{"formula": "langasite-type Ba₃Ga₃TaSi₂O₁₄", "xc": "DFT (r2SCAN)", "vibrational free energy at 50 K [meV atom⁻¹]": 71, "vibrational free energy at 100 K [meV atom⁻¹]": 69, "vibrational free energy at 200 K [meV atom⁻¹]": 59, "vibrational free energy at 298 K [meV atom⁻¹]": 41, "vibrational free energy at 600 K [meV atom⁻¹]": -49, "vibrational free energy at 1000 K [meV atom⁻¹]": -222}
{"formula": "Mg₁₄CoVO₁₆", "sg": "Pmmm", "xc": "r2SCAN+U", "vibrational free energy at 50 K [meV atom⁻¹]": 72, "vibrational free energy at 100 K [meV atom⁻¹]": 72, "vibrational free energy at 200 K [meV atom⁻¹]": 68, "vibrational free energy at 298 K [meV atom⁻¹]": 56, "vibrational free energy at 600 K [meV atom⁻¹]": -13, "vibrational free energy at 1000 K [meV atom⁻¹]": -160}